Calculations on nitrogen vacancy near the interface of (0001)-oriented GaN with Al$_{2}$O$_{3}$ (1.5 Å into the GaN from interface 1, the Ga face, (0001), of GaN against Al2O3, total charge +2, reaction: H in the N vacancy → the vacancy + H on a nearby anion) with HSE06 + transition-state theory with a kT/h prefactor (remark: one path at one site in one model; more than one step, with one saddle converged; not checked against measurements) yield a lg(k$_{f}$/s⁻¹), ZPE-corrected, at 125 °C of -1.5, a lg(k$_{f}$/s⁻¹), ZPE-corrected, at 400 °C of 4.6, a log10 of the ZPE-corrected reverse rate constant in s⁻¹ at 125 °C of 1.1 and a log10 of the ZPE-corrected reverse rate constant in s⁻¹ at 400 °C of 6.2.

With transition-state theory on r2SCAN+rVV10, we obtain for the reaction RuCpEt(CO)2 → Ru(C5H5)Et(CO)* + CO* (RuCpEt(CO)2 = dicarbonyl(cyclopentadienyl)(ethyl)ruthenium) at a full inhibitor layer of acetic acid (bound by AcOH → C2H3O2* + ½ H2; 7.6 per nm²) on bare Ru(0001) (1.57 nm² cell, gas at 10 Pa) (remark: not checked against measurements; a surface atom is drawn up, over an unknown barrier; from a constrained structure, not a true saddle; the final products' energy is unknown; the top may be a constrained point on the way into the layer; with estimated vibrations) a base-10 logarithm of the per-site net rate in s⁻¹ at 150 °C, assuming no competing reactions of -59.6, a base-10 logarithm of the per-site net rate in s⁻¹ at 250 °C, assuming no competing reactions of -48.8 and a base-10 logarithm of the per-site net rate in s⁻¹ at 350 °C, assuming no competing reactions of -41.4.